Computed values

RbNaAg2Se2 [P-3m1], on the lattice of KNaAg2Se2 by HSE06 hybrid DFT -> calculated band gap E$_{g}$ 1.02 eV